Q: What does PBEsol give for the (11-20) face of TaP (tantalum phosphide) (space group No. 187) (10.0 Å thin film)?
A: The surface energy is 2.98 J/m2.